Calculations on monoclinic ordered SnS0.125Se0.5Te0.375 (Pm) with r2SCAN+rVV10 yield a mean distance from the Sn site to its 3 nearest neighbours of 2.831 Å.
With GGA-PBE, we obtain for a nanosheet of tin selenide (SnSe) (with the lattice vectors of GeSe) (remark: doubtful) a mean distance from the Sn site to its 3 nearest neighbours of 2.875 Å.